Simulation summary

With r2SCAN, we obtain for β-Ca2SiO4 [P21/c] a density-of-states mass of conduction electrons of 0.52 m_e, an effective density of states in the conduction band at 300 K of 9.5e+18 per cm³, a CB1–CB2 separation of 0.60 eV, an effective hole mass of 11 m_e, a density of states effective mass of holes of 11 m_e and an effective valence band density of states (300 K) of 9.2e+20 per cm³.
With r2SCAN, we obtain for MnNa2O6Tl2 [C2/m, no. 12] a density-of-states mass of conduction electrons of 0.49 m_e, an effective density of states in the conduction band at 300 K of 8.7e+18 per cm³, an energy offset of the next same-spin conduction band of 0.78 eV, an effective hole mass of 6.9 m_e, a density of states effective mass of holes of 6.7 m_e and an effective valence band density of states (300 K) of 4.4e+20 per cm³.
Calculations on O14PtSi2Sr8 [C2, no. 5] with r2SCAN yield a density-of-states mass of conduction electrons of 7.0 m_e, an effective density of states in the conduction band at 300 K of 4.6e+20 per cm³, a CB1–CB2 separation of 0.61 eV, an effective hole mass of 5.4 m_e, a density of states effective mass of holes of 10 m_e and an effective valence band density of states (300 K) of 8.2e+20 per cm³.
Calculations on Cs2KNp3S8 [R3m, no. 160] with r2SCAN+rVV10 yield a density-of-states mass of conduction electrons of 5.2 m_e, an effective density of states in the conduction band at 300 K of 3e+20 per cm³, an energy offset of the next same-spin conduction band of 0.04 eV, an energy offset to the CBM of the other spin channel of 1.01 eV, an effective hole mass of 4.2 m_e and a density of states effective mass of holes of 2.1 m_e.